Calculated properties

| Compound | Symmetry | Functional | m_e* [m_e] |
|---|---|---|---|
| Cs2AgNbS4 | Fddd | r2SCAN+rVV10 | 2.10 |
| K2NaAlO3 | Cmme | DFT (r2SCAN) | 0.44 |
| ZnMn3(P2O7)2 | P2_1/c | r2SCAN+U | 0.55 |
| Bi2SeSI2 | Pm | r2SCAN+rVV10 | 0.31 |
| Nb2TeS3 | Pm | r2SCAN+rVV10 | 2.90 |
| HfAs2O7 | C2/c | DFT (r2SCAN) | 0.55 |
| BaLa2Te4 | Pnma | r2SCAN+rVV10 | 0.57 |
| Cs2GeTe4 | Pnma | r2SCAN+rVV10 | 0.55 |
| Be3Al2Si6O18 beryl | - | DFT (r2SCAN) | 0.54 |
| TaWO5 | C2/c | r2SCAN+U | 0.63 |
| Ba2LaBiO6 | Fm-3m | DFT (r2SCAN) | 0.47 |
| BaSnS3 | Pnma | r2SCAN+rVV10 | 0.76 |
| Ba2GaAlTe5 | Cmc2_1 | r2SCAN+rVV10 | 0.33 |
| C8H6F3IO6S | P-1 | r2SCAN+rVV10 | 3.50 |
| Cs3InSb2 | Ibam | r2SCAN+rVV10 | 0.22 |
| Na3MnTi2Se6 | P-1 | DFT (r2SCAN) | 1.80 |
| NaAgNpS3 | P2_1/m | DFT (r2SCAN) | 10.00 |
| Ba2PdPuO6 | Fm-3m | DFT (r2SCAN) | 1.70 |
| MgH10As4O16 | P-1 | r2SCAN+rVV10 | 0.51 |
| CaV2O6 | Pmn2_1 | DFT (r2SCAN) | 2.00 |
| C18H18FNO | P-1 | r2SCAN+rVV10 | 4.50 |
| Hf2ON2 | P1 | DFT (r2SCAN) | 1.20 |
| Li5RuO5 | C2/m | DFT (r2SCAN) | 3.40 |
| C12H12CoN10O2 | Aea2 | r2SCAN+rVV10 | 8.30 |
| K2Li3I5 | C2/m | r2SCAN+rVV10 | 0.33 |
| PbTcI6 | C2/m | r2SCAN+rVV10 | 6.30 |
| SrTe2F10 | C2/c | r2SCAN+rVV10 | 1.30 |
| Cs3KZn2Cl8 | P-3m1 | r2SCAN+rVV10 | 0.43 |
| MgVAsO6 | P-31c | DFT (r2SCAN) | 1.20 |
| Ba2GeS4 | Pnma | r2SCAN+rVV10 | 0.63 |
| SrY2S4 | Cmcm | r2SCAN+rVV10 | 0.55 |
| K3UPu2S6 | C2/m | r2SCAN+rVV10 | 6.20 |